Computed values

Compound & Space group & Case & Theory & Remark & Result & measured \\
\hline
orthorhombic Ge$_2$Si & No. 63 & - & DFT (PBEsol) & - & shear modulus (Hill average) 50.02 GPa; Young's modulus (Hill average) 121.8 GPa & - \\
trigonal HfSSe & No. 156 & - & optB88-vdW & - & shear modulus (Hill average) 24.95 GPa; Young's modulus (Hill average) 61.25 GPa; elastic constant C11 132.3 GPa; elastic constant C12 26.83 GPa; elastic constant C13 10.11 GPa & - \\
trigonal Cd$_3$Hg$_3$S$_5$Se & No. 156 & - & Stillinger-Weber (force field) & - & shear modulus (Hill average) 30.33 GPa; Young's modulus (Hill average) 78.20 GPa; elastic constant C11 105.9 GPa; elastic constant C12 40.67 GPa; elastic constant C13 38.21 GPa; elastic constant C33 110.0 GPa & - \\
galena (PbS) & No. 225 & - & DFT (PBEsol) & - & shear modulus (Hill average) 33.18 GPa; Young's modulus (Hill average) 84.12 GPa; elastic constant C11 149.6 GPa; elastic constant C12 15.73 GPa; elastic constant C44 19.88 GPa; Poisson's ratio (Hill average) 0.268 & shear modulus = 34.3 GPa (isotropic-solid value), Young's modulus = 70.2 GPa (300 K, from measured sound speeds, ultrasonic pulse-echo), C11 = 127 GPa (galena, single crystal, 298 K), C12 = 29.8 GPa (cubic), C44 = 24.8 GPa (300 K), Poisson's ratio = 0.28 (galena, isotropic mean value for mineral) \\
orthorhombic intermetallic Co$_7$Cu$_3$ & No. 38 & - & MEAM (force field) & - & shear modulus (Hill average) 72.17 GPa; Young's modulus (Hill average) 191.9 GPa & - \\
cubic Li$_6$MgI$_8$ (lithium magnesium iodide) & No. 225 & - & PET-MAD-S 1.6 (machine-learned potential) & - & shear modulus (Hill average) 12.39 GPa; Young's modulus (Hill average) 30.56 GPa; elastic constant C11 33.52 GPa; elastic constant C12 11.90 GPa; elastic constant C44 13.57 GPa & - \\
hexagonal CsAsO$_2$ & No. 194 & - & MACE-MPA-0 (machine-learned potential) & - & shear modulus (Hill average) 36.60 GPa; Young's modulus (Hill average) 93.36 GPa; elastic constant C11 126.2 GPa; elastic constant C12 49.24 GPa; elastic constant C13 36.06 GPa; elastic constant C33 128.6 GPa & - \\
rhombohedral MgCdCu$_2$O$_4$ (magnesium cadmium copper oxide) & No. 160 & - & PET-OMat-S (machine-learned potential) & - & shear modulus (Hill average) 24.67 GPa; Young's modulus (Hill average) 68.94 GPa; elastic constant C11 159.6 GPa; elastic constant C12 92.86 GPa; elastic constant C13 77.25 GPa; elastic constant C33 191.9 GPa & - \\
trigonal InGa$_5$As$_6$ (indium gallium arsenide) & No. 156 & - & GFN1-xTB (tight binding) & - & shear modulus (Hill average) 27.32 GPa; Young's modulus (Hill average) 70.96 GPa; elastic constant C11 97.79 GPa; elastic constant C12 41.42 GPa; elastic constant C13 31.75 GPa; elastic constant C33 124.4 GPa & - \\
PbZrO2Se & P4/mmm & - & MACE-MPA-0 (machine-learned potential) & - & shear modulus (Hill average) 45.28 GPa; Young's modulus (Hill average) 118.2 GPa; elastic constant C11 244.2 GPa; elastic constant C12 93.85 GPa; elastic constant C13 35.21 GPa; elastic constant C33 143.8 GPa & - \\
Ga4TeSe2S & R3m & - & PET-MAD-S 1.6+D3(BJ) (machine-learned potential) & - & shear modulus (Hill average) 18.71 GPa; Young's modulus (Hill average) 46.66 GPa; elastic constant C11 94.75 GPa; elastic constant C12 24.04 GPa; elastic constant C13 11.53 GPa; elastic constant C33 32.78 GPa & - \\
tetragonal Ga$_3$P$_2$As & No. 119 & lattice fixed to that of In$_3$P$_2$As & DFT (PBEsol) & doubtful & shear modulus (Hill average) 32.50 GPa; Young's modulus (Hill average) 64.34 GPa; elastic constant C11 66.61 GPa; elastic constant C12 -5.47 GPa; elastic constant C13 1.82 GPa; elastic constant C33 59.62 GPa & - \\
AgCu5Al2 & Amm2 & - & SevenNet-l3i5 (machine-learned potential) & - & shear modulus (Hill average) 27.74 GPa; Young's modulus (Hill average) 77.28 GPa & - \\
trigonal intermetallic Cr$_3$NiPb$_4$ & No. 164 & - & SevenNet-l3i5 (machine-learned potential) & - & shear modulus (Hill average) 16.71 GPa; Young's modulus (Hill average) 45.67 GPa; elastic constant C11 63.20 GPa; elastic constant C12 47.90 GPa; elastic constant C13 53.81 GPa; elastic constant C33 88.97 GPa & - \\
monoclinic Y$_3$Sc$_2$InN$_6$ (yttrium scandium indium nitride) & No. 8 & - & SevenNet-l3i5 (machine-learned potential) & - & shear modulus (Hill average) 98.72 GPa; Young's modulus (Hill average) 246.7 GPa & - \\
hexagonal Ru$_2$P (ruthenium phosphide) & No. 189 & - & SevenNet-l3i5 (machine-learned potential) & - & shear modulus (Hill average) 28.73 GPa; Young's modulus (Hill average) 83.04 GPa; elastic constant C11 307.0 GPa; elastic constant C12 287.9 GPa; elastic constant C13 200.6 GPa; elastic constant C33 298.9 GPa & - \\
Be2Cd2SeTe3 & R3m & - & PET-MAD-S 1.6 (machine-learned potential) & - & shear modulus (Hill average) 22.95 GPa; Young's modulus (Hill average) 59.30 GPa; elastic constant C11 76.40 GPa; elastic constant C12 28.78 GPa; elastic constant C13 28.82 GPa; elastic constant C33 105.5 GPa & - \\
orthorhombic Mn$_3$Co$_3$Al$_2$N$_2$ (manganese cobalt aluminum nitride) & No. 47 & - & MACE-MPA-0 (machine-learned potential) & - & shear modulus (Hill average) 103.8 GPa; Young's modulus (Hill average) 262.3 GPa & - \\
orthorhombic TiSiO$_4$ & No. 20 & - & rigid-ion Morse (force field) & - & shear modulus (Hill average) 25.27 GPa; Young's modulus (Hill average) 36.28 GPa; Poisson's ratio (Hill average) -0.282; longitudinal speed of sound in a polycrystal 4.502 km/s; transverse speed of sound in a polycrystal 3.516 km/s; elastic Debye temperature 418.6 K & - \\
BaSrAsCl & P4/mmm & - & BLYP & doubtful & shear modulus (Hill average) 19.33 GPa; Young's modulus (Hill average) 47.74 GPa; elastic constant C11 55.43 GPa; elastic constant C12 21.54 GPa; elastic constant C13 9.13 GPa; elastic constant C33 80.30 GPa & - \\
rhombohedral ZrMoN$_2$ (zirconium molybdenum nitride) & No. 166 & - & MACE-MPA-0 (machine-learned potential) & - & shear modulus (Hill average) 69.45 GPa; Young's modulus (Hill average) 188.9 GPa; elastic constant C11 322.6 GPa; elastic constant C12 179.4 GPa; elastic constant C13 188.0 GPa; elastic constant C33 272.6 GPa & - \\
tetragonal intermetallic Th$_2$Sn & No. 140 & - & PET-MAD-S 1.6 (machine-learned potential) & - & shear modulus (Hill average) 25.85 GPa; Young's modulus (Hill average) 68.33 GPa; elastic constant C11 98.90 GPa; elastic constant C12 48.99 GPa; elastic constant C13 50.70 GPa; elastic constant C33 78.71 GPa & - \\
monoclinic As$_2$Se$_3$ & No. 12 & - & PBE+D3(BJ) & - & shear modulus (Hill average) 25.32 GPa; Young's modulus (Hill average) 60.76 GPa; Poisson's ratio (Hill average) 0.200 & As2Se3 (amorphous): shear modulus = 8 GPa; As2Se3 (amorphous, glass): Young's modulus = 18.3 GPa, Poisson's ratio = 0.288 \\
tetragonal SnAlS$_2$F & No. 123 & - & PET-MAD-S 1.6 (machine-learned potential) & - & shear modulus (Hill average) 64.96 GPa; Young's modulus (Hill average) 159.2 GPa; elastic constant C11 184.2 GPa; elastic constant C12 70.86 GPa; elastic constant C13 36.52 GPa; elastic constant C33 213.9 GPa & - \\
tetragonal SnAlAsSe & No. 123 & - & PET-OMat-S (machine-learned potential) & - & shear modulus (Hill average) 36.71 GPa; Young's modulus (Hill average) 92.14 GPa; elastic constant C11 110.0 GPa; elastic constant C12 47.52 GPa; elastic constant C13 25.45 GPa; elastic constant C33 147.9 GPa & - \\
tetragonal Pb$_2$ZrTiO$_6$ (lead zirconium titanium oxide) & No. 123 & - & r2SCAN meta-GGA & - & shear modulus (Hill average) 92.90 GPa; Young's modulus (Hill average) 237.9 GPa; energy relative to the R3m structure 39.88 meV/atom; Poisson's ratio (Hill average) 0.281; longitudinal speed of sound in a polycrystal 6.120 km/s & PbZr0.5Ti0.5O3 (alloy): shear modulus = 30 GPa (ceramic, sample possibly porous) \\
rhombohedral Ga$_8$P$_5$As$_2$Sb & No. 160 & - & PET-OMat-S (machine-learned potential) & - & shear modulus (Hill average) 40.68 GPa; Young's modulus (Hill average) 100.7 GPa; elastic constant C11 121.5 GPa; elastic constant C12 37.07 GPa; elastic constant C13 30.67 GPa; elastic constant C33 137.7 GPa & - \\
monoclinic ScInAlN$_3$ (scandium indium aluminum nitride) & No. 12 & - & PET-OMat-S+D3(BJ) (machine-learned potential) & - & shear modulus (Hill average) 128.7 GPa; Young's modulus (Hill average) 320.1 GPa; Poisson's ratio (Hill average) 0.244; longitudinal speed of sound in a polycrystal 8.006 km/s; transverse speed of sound in a polycrystal 4.661 km/s; elastic Debye temperature 698.9 K & - \\
tetragonal KMgSb (potassium magnesium antimonide) & No. 129 & lattice fixed to that of KMgBi & RPBE & - & shear modulus (Hill average) 11.11 GPa; Young's modulus (Hill average) 25.97 GPa; elastic constant C11 39.65 GPa; elastic constant C12 3.36 GPa; elastic constant C13 6.43 GPa & - \\
Ag2GaAlO4 & P-3m1 & - & DFT (PBEsol) & - & shear modulus (Hill average) 55.71 GPa; Young's modulus (Hill average) 150.0 GPa; elastic constant C11 269.9 GPa; elastic constant C12 88.19 GPa; elastic constant C13 80.04 GPa & - \\
rhombohedral GaInO$_3$ (gallium indium oxide) & No. 146 & - & PET-MAD-S 1.6 (machine-learned potential) & - & shear modulus (Hill average) 76.07 GPa; Young's modulus (Hill average) 197.0 GPa; elastic constant C11 336.6 GPa; elastic constant C12 140.7 GPa; elastic constant C13 78.44 GPa; elastic constant C33 223.8 GPa & - \\
rhombohedral Ti$_5$W$_3$C$_4$ (titanium tungsten carbide) & No. 160 & - & PET-MAD-S 1.6 (machine-learned potential) & - & shear modulus (Hill average) 61.43 GPa; Young's modulus (Hill average) 167.0 GPa; elastic constant C11 346.6 GPa; elastic constant C12 113.5 GPa; elastic constant C13 125.5 GPa; elastic constant C33 356.4 GPa & - \\